Computed values

Pt-Ag-Au compound Pt₆AgAu (P4/mmm, no. 123), -1.5% biaxial strain in the (001) plane | DFT-PBEsol | density of states within about 0.2 eV of the Fermi energy: 0.944 states/eV per atom | avg. in-plane stress (+ = tension): -3.751 GPa